DFT results

Calculations on YPd6Sb (P4/mmm) with MACE-MPA-0 (machine-learned potential) yield an elastic constant C44 of 52.39 GPa, a Poisson's ratio (Hill average) of 0.361, a longitudinal speed of sound in a polycrystal of 4.418 km/s, a transverse speed of sound in a polycrystal of 2.058 km/s and an elastic Debye temperature of 267.5 K.